Computed values

Co2SbO6 in P-31m
functional: DFT (LDA)
electronic DOS in a window of about ±0.2 eV centered on the Fermi energy: 0.638 states/eV per atom
spin polarization P close to the Fermi level: -58.70 %
largest single-site spin moment (m_max): 0.362 μ_B

CoInSn in P4mm, at 4 GPa
functional: DFT-PBEsol
electronic DOS in a window of about ±0.2 eV centered on the Fermi energy: 0.581 states/eV per atom
spin polarization P close to the Fermi level: -15.29 %
largest single-site spin moment (m_max): 0.564 μ_B

NbTa2VC3 in R3m
functional: DFT-PBEsol
electronic DOS in a window of about ±0.2 eV centered on the Fermi energy: 0.478 states/eV per atom

Ca5Ag4Al in P4/mmm
functional: DFT-HSE06
remark: doubtful
electronic DOS in a window of about ±0.2 eV centered on the Fermi energy: 0.558 states/eV per atom

MnFe3Co in I4mm, on the lattice of MnFe3Pt
functional: DFT-PBEsol
remark: doubtful
electronic DOS in a window of about ±0.2 eV centered on the Fermi energy: 0.864 states/eV per atom
spin polarization P close to the Fermi level: 51.81 %

Ge6SiC in P3m1, -2.4% biaxial strain in the (0001) plane
functional: GFN1-xTB (tight binding)
electronic DOS in a window of about ±0.2 eV centered on the Fermi energy: 0.133 states/eV per atom
E_strain: 12.99 meV atom⁻¹
average in-plane stress (tensile positive): -4.097 GPa

211 MAX phase vanadium aluminum carbide, +0.75% biaxial strain in the (10-10) plane
functional: vdW-DF3-opt1
electronic DOS in a window of about ±0.2 eV centered on the Fermi energy: 0.576 states/eV per atom

CsCl-type RhIn
functional: DFT-HSE06
electronic DOS in a window of about ±0.2 eV centered on the Fermi energy: 0.342 states/eV per atom
⟨v_F⟩: 7.757 10⁵ m/s